PET-MAD-S 1.6 (machine-learned potential) run on Zr2Si3C5 (space group R3m) finished: bulk modulus = 166 GPa
PET-MAD-S 1.6+D3(BJ) (machine-learned potential) run on In3Ga3P4Sb2 (space group Cm) finished: bulk modulus = 63 GPa
r2SCAN run on fcc Co finished: bulk modulus = 212 GPa [measured: bulk modulus 187 GPa (fcc)]
PBE run on CuInSn2P4 (space group I-4) finished: bulk modulus = 62 GPa
r2SCAN run on L10 CoNi (space group P4/mmm) finished: bulk modulus = 223 GPa
MACE-MPA-0 (machine-learned potential) run on HfVO4 (space group R-3m) finished: bulk modulus = 260 GPa
PBEsol run on Be3MgO4 (space group Pm) finished: bulk modulus = 182 GPa
MACE-MPA-0 (machine-learned potential) run on TiPt7Si8 (space group Pm) finished: bulk modulus = 179 GPa
GFN1-xTB (tight binding) run on WZrS3Se (space group P3m1) (remark: doubtful: it relaxed to a cell whose proportions differ from the given one's by over 8%) finished: bulk modulus = 55 GPa
PET-OMat-S (machine-learned potential) run on CoNiGe4 (space group R-3m) finished: bulk modulus = 123 GPa
MACE-MPA-0 (machine-learned potential) run on AgCuSc2S4 (space group I-4) finished: bulk modulus = 59 GPa
PET-OMAD-S (machine-learned potential) run on Sn2Si5 (space group R3m) finished: bulk modulus = 68 GPa
MACE-MPA-0 (machine-learned potential) run on Ti2Ta2Ru5Al (space group Amm2) finished: bulk modulus = 245 GPa
PBEsol run on Ir2NiSi6 (space group I4/mmm) finished: bulk modulus = 185 GPa
PET-OMat-S (machine-learned potential) run on CaHfPd10 (space group P6/mmm) finished: bulk modulus = 134 GPa
PET-OMat-S (machine-learned potential) run on ZrWSi4 (space group F222) finished: bulk modulus = 162 GPa
PBEsol run on Zn3Mn (space group Pm-3m), in the unit cell of Ni3Mn finished: bulk modulus = 280 GPa
PET-OMAD-S (machine-learned potential) run on Mg5Se2Te3 (space group R3m) finished: bulk modulus = 38 GPa
PET-OMat-S (machine-learned potential) run on Ta2NbMo2C5 (space group I4/mmm) finished: bulk modulus = 306 GPa
CHGNet 0.3.0 (machine-learned potential) run on CdTe finished: bulk modulus = 27 GPa [measured: bulk modulus 42.4 GPa (zincblende)]
PET-MAD-S 1.6 (machine-learned potential) run on Ag3Sn (space group Pm-3m) finished: bulk modulus = 71 GPa
MACE-MPA-0 (machine-learned potential) run on NbTi2MoC4 (space group Cmm2) finished: bulk modulus = 307 GPa
GFN1-xTB (tight binding) run on Ga5AlN6 (space group R3) finished: bulk modulus = 98 GPa
GFN1-xTB (tight binding) run on LiTi2Se4 (space group Fd-3m) finished: bulk modulus = 51 GPa